Calculated properties

crystal	space group	system	theory	grain-interior phonon thermal conductivity parallel to a at 100 nm grain size [W/mK]	single-grain lattice thermal conductivity κl (b axis, 100 nm grain) [W/mK]	lattice thermal conductivity along the c axis within a single 100 nm grain [W/mK]
rhombohedral strontium rhenium sulfide (Sr2Re6S11)	R-3c	at 300 K	r2SCAN	1.0	1.0	1.7
LiBa2B5O10	P21/m	at 600 K	r2SCAN	1.9	0.88	0.98
orthorhombic silver chromium zirconium sulfide (AgCrZrS4)	Imma	at 300 K	r2SCAN	1.8	2.1	1.0
calcite-type cadmium carbonate	-	at 300 K	r2SCAN	3.5	3.5	3.1
tetragonal barium strontium bismuth oxide (BaSr3Bi2O)	I4mm	at 300 K	r²SCAN+rVV10	2.4	2.4	0.65
tetragonal vanadium antimonate (VSbO4)	I41md	at 300 K	r2SCAN	14	14	16
tetragonal NbBaO2N	P4mm	at 300 K	r2SCAN	7.9	7.9	4.5
rhombohedral barium yttrium rhodium oxide (Ba3YRhO6)	R-3c	at 600 K	r2SCAN	1.9	1.9	3.8
orthorhombic magnesium nickel palladium oxide (MgNiPdO4)	Imma	at 300 K	r²SCAN+U	12	17	10
KZn4Sb3O12	R3	at 600 K	r2SCAN	1.9	1.9	2.2
hexagonal Fe2Ba3TeO9	P63mc	at 300 K	r²SCAN+U	2.2	2.2	1.9
rhombohedral strontium scandium rhodium oxide (Sr3ScRhO6)	R-3c	at 600 K	r2SCAN	2.3	2.3	4.5
trigonal Ge2Te3	P-31m	at 300 K	r²SCAN+rVV10	1.7	1.7	0.57
monoclinic SnCdCu2Se3S	Cm	at 300 K	r2SCAN	2.2	2.1	1.9
tetragonal titanium tantalum oxide (TiTaO4)	I41md	at 300 K	r²SCAN+U	6.2	6.2	5.6
monoclinic Sn2TeSe3	Pm	at 600 K	r²SCAN+rVV10	0.33	2.3	2.3
Ca2GeO4	Fddd	at 300 K	r2SCAN	4.5	5.2	5.3
orthorhombic bismuth gold oxide (BiAuO3)	Pbcm	at 300 K	r2SCAN	0.81	1.4	2.2
monoclinic gadolinium ruthenium oxide (Gd5Ru2O12)	C2/m	at 600 K	r2SCAN	3.2	4.5	2.7
tetragonal Ac3O4I	P4/mmm	at 600 K	r2SCAN	2.2	2.2	0.36
Sr3AsP	P21/c	at 600 K	r²SCAN+rVV10	0.83	0.66	0.80
orthorhombic CaAlSiO5H	P212121	at 600 K	r2SCAN	3.6	3.1	4.2
EuPS3	P21/c	at 600 K	r2SCAN	0.60	0.68	0.73
rhombohedral CaTiB2O6	R-3	at 600 K	r2SCAN	4.6	4.6	2.5
Er2(SeO3)3	P-1	at 300 K	r2SCAN	1.9	1.4	1.4
monoclinic strontium yttrium silver telluride (SrYAgTe3)	P21/m	at 300 K	r²SCAN+rVV10	0.91	1.7	0.59
tetragonal CFTSe (Cu2FeSnSe4)	I-42m	at 300 K	r2SCAN	3.0	3.0	2.5
epsilon-vanadyl phosphate	Cc	at 300 K	r2SCAN	5.7	2.8	5.0
tetragonal ZnNdAsO	P4/nmm	at 600 K	r2SCAN	3.2	3.2	0.93
tetragonal magnesium cadmium sulfide (MgCdS2)	P-4m2	at 300 K	r2SCAN	5.8	5.8	2.0
orthorhombic europium(II) hydride (EuH2)	Pnma	at 300 K	r2SCAN	5.1	6.2	5.3
tetragonal magnesium nickel oxide (MgNi2O4)	I41/amd	at 300 K	r²SCAN+U	14	14	8.6